Computed values

| Crystal | Symmetry | Theory | Remark | Net magnetic moment [μB/atom] |
|---|---|---|---|---|
| MoIrAl3 | Cmcm | DFT (r2SCAN) | the magnetic order is undecided | 0.14 |